GaN6Sc5 (space group No. 123), +2% (001) biaxial strain, out-of-plane dimension fixed
functional: PBEsol
mean in-plane stress (negative in compression): 8.916 GPa

marcasite-type RuP2 (space group Pnnm), +1.5% biaxial strain in the (100) plane
functional: HSE06@PBE
computed bandgap: 1.05 eV
experimental value: unstrained RuP2 (Pnnm): optical gap 0.8 eV (298 K)

FeNbSe4 (space group No. 187), +2.4% (0001) biaxial strain, out-of-plane dimension fixed
functional: rev-vdW-DF2
net magnetization: 0.26 μ_B/atom

Pb4Se3Te (space group No. 221), -2.4% strain applied along the [111] axis
functional: GFN1-xTB (tight binding)
remark: without LO-TO splitting
highest phonon wavenumber at q = 0 (without LO–TO splitting): 114 cm-1

Cu2Si4TaY (space group No. 99), +2.4% (110) biaxial strain
functional: PBEsol
density of states N(E) averaged over approximately EF ± 0.2 eV: 0.275 states/eV per atom
total energy per atom referenced to zero strain: 14.26 meV/atom
mean in-plane stress (negative in compression): 5.949 GPa

simple cubic Bi
functional: r²SCAN+rVV10
computed bandgap: 0.00 eV
experimental value: Bi (phase not stated): band gap 0.8 eV (monolayer, planar honeycomb bonded to SiC(0001), topologically nontrivial gap)

InAlN2 (space group P3m1), -1.5% uniaxial strain along [0001]
functional: LDA
electron band mass: 0.15 m₀

cubic CNb, -1.5% (111) biaxial strain
functional: MEAM (force field)
remark: without LO-TO splitting
highest phonon wavenumber at q = 0 (without LO–TO splitting): 541 cm-1
experimental value: unstrained CNb (Fm-3m): zone-centre TO phonon 17 THz (zone-centre optical mode, TO and LO not distinguished)